Computed values

## Y2V2Co15 in R-3m
DFT-r2SCAN results
Y 4d partial density of states at the Fermi level per eV per Y atom: 0.36
V 3d partial density of states at the Fermi level per eV per V atom: 0.82
Co 3d partial density of states at the Fermi level per eV per Co atom: 0.64